Calculated properties

NiSi2 (Fm-3m), Hf on Ni's site, rich limits set by the pure elements or spontaneous vacancies, ignoring other compounds by RPBE on r2SCAN geometries (remark: not checked against measurements) => solution energy of Hf under Ni-rich conditions, relative to bulk Hf 2.98 eV, solution energy of Hf under Si-rich conditions, relative to bulk Hf 2.04 eV
CoSi2 (Fm-3m), Os on Si's site, rich limits set by the pure elements or spontaneous vacancies, ignoring other compounds by optB86b-vdW on r2SCAN geometries (remark: not checked against measurements) => solution energy of Os under Co-rich conditions, relative to bulk Os 0.36 eV, solution energy of Os under Si-rich conditions, relative to bulk Os 1.03 eV